DFT results

Task: estimate the harmonic transition-state theory on RPBE//rev-vdW-DF2 result for the elementary step CHNH<sub>2</sub>* → CHNH* + H* at the Si/Ti-terminated (0001) surface of Ti<sub>5</sub>Si<sub>3</sub> (remark: its magnetic state may differ from rev-vdW-DF2's; the program warned about an electronic state).
Answer: lg(k<sub>rev</sub>/s⁻¹) at 300 °C, site-normalised, unit coverages -10.8